With HISS, we obtain for oxygen vacancy near the a-La2O3/a-SiO2 interface (3-coordinated site (all La) in amorphous La2O3, 5.8 Å away from interface 2) (remark: one site in one model; the glass itself may hold the carrier; a lower structure may be missing; the same calculation in HSE06 missed its lab check) a +2/+1 CTL referenced to the VBM of amorphous La2O3 of 4.41 eV. Calculations on oxygen vacancy near the a-La2O3/a-HfO2 interface (3-coordinated site (all Hf) in amorphous HfO2, 5.4 Å away from interface 1) with TASK (remark: one site in one model; the glass itself may hold the carrier; the same calculation in HSE06 missed its lab check) yield a 0/-2 CTL referenced to the VBM of amorphous La2O3 of 3.88 eV.